Calculated properties

Task: estimate the r2SCAN+rVV10 result for one Ne atom in glassy SiO₂ (at the bottleneck of one simulation cell, within a ring of 7 Si and 7 O, centered 2.05 Å from the nearest atom of the unperturbed glass, shortest contact Ne···O 2.49 Å) (remark: not checked against measurements; a learned potential made the glass).
Answer: permeation barrier (highest point on the lowest-barrier path through the glass, relative to the free gas) 0.24 eV, energy barrier for diffusion along the easiest path through the glass (highest point minus lowest-energy site) 0.40 eV and zero-point energy (ZPE) correction to the energy barrier for permeation 0.02 eV